Calculated properties

We ran DFT (r2SCAN) on GdY$_5$Ag$_4$Al$_2$ [I4/mmm] and found that its formation energy is -0.38 eV atom⁻¹.
When Y4S3O4 [Amm2] is calculated with DFT (PBEsol), the formation energy is -2.98 eV atom⁻¹.
We ran DFT (PBEsol) on LaZnHfAs$_3$ [P2$_1$/m] and found that its formation energy is -0.93 eV atom⁻¹.
When RhSn2 [I4/mcm] is calculated with PET-OMAD-S (machine-learned potential), the formation energy is -0.46 eV atom⁻¹.